Formula & Symmetry & Case & Theory & Remark & Result \\
\hline
GdFeO3 & Pm-3m & pressure: 20 GPa & r2SCAN meta-GGA & - & density of states within about 0.2 eV of the Fermi energy 0.418 states/eV per atom; spin polarization ratio near the Fermi energy -67.01 %; maximum spin magnetic moment on a single atom 6.720 Bohr magnetons \\
MgNiZn & Imma & -2.25% uniaxial strain along [100] & DFT (PBEsol) & - & density of states within about 0.2 eV of the Fermi energy 0.427 states/eV per atom; E$_{strained}$ − E$_{unstrained}$ 3.547 meV atom⁻¹; uniaxial stress σ (positive in tension) -3.589 GPa \\
Nb2C & P-3m1 & +1% biaxial strain in the (0001) plane, other dimensions held & WC & - & density of states within about 0.2 eV of the Fermi energy 0.496 states/eV per atom \\
MoNbW & Fmm2 & +1.2% biaxial strain in the (001) plane & optB88-vdW & - & density of states within about 0.2 eV of the Fermi energy 0.501 states/eV per atom; Fermi-surface average of v$_{F}$ 7.997 10⁵ m/s \\
MoN$_{2}$W & P6$_{3}$/mmc & +1.6% biaxial strain in the (0001) plane, other dimensions held & DFT (PBEsol) & - & density of states within about 0.2 eV of the Fermi energy 0.365 states/eV per atom; E$_{strained}$ − E$_{unstrained}$ 13.57 meV atom⁻¹; mean in-plane normal stress in the tension-positive convention 13.33 GPa \\
Ge2CTe6 & C222 & - & DFT (PBEsol) & doubtful & density of states within about 0.2 eV of the Fermi energy 0.170 states/eV per atom \\
Ba$_{2}$O$_{6}$PbSn & P4/mmm & - & AM05 & doubtful & density of states within about 0.2 eV of the Fermi energy 0.052 states/eV per atom \\
CdRuP2 & R3m & - & DFT (PBE) & doubtful: the average over energy may be far from the value at the Fermi level itself, and can even change the other way & density of states within about 0.2 eV of the Fermi energy 0.832 states/eV per atom \\